[r2SCAN on r2SCAN+rVV10 geometries] bare Mo(110) surface, surface Mo atom (bonded to H and 10 Mo, and to F of the adsorbate; level with the adsorbate-free surface's top heavy atom) beside reacted HF (split into F (on Mo) and H (on Mo)), coverage 0.89 per nm² (remark: other products may be lower): Q_Bader of Mo (ground state) = 0.33 e, final-state Bader charge of Mo, including the core-hole charge = -0.10 e